Calculated properties

Task: estimate the r2SCAN result for aluminium antimonide (AlSb) (F-43m) (tensile loading in the [100] direction, uniaxial stress state) (remark: on a coarse k-mesh that may miss the band edges).
Answer: Eg at the highest stress reached with r2SCAN 0.00 eV

Q: What does r2SCAN give for cleavage fracture on a (10-10) plane decorated with C_Al substitutional defects in aluminium nitride (AlN) (P6_3mc) (WZ phase, C coverage of the plane 1.62 nm⁻² = 1 per 4 primitive surface cells, cell charge q = 0, interlayer distance at the cut 1.79 Å, both surfaces Al–N terminated) (remark: on a k-mesh that may miss the band edges)?
A: The theoretical Eg in the large-separation limit of rigid cleavage is 0.95 eV.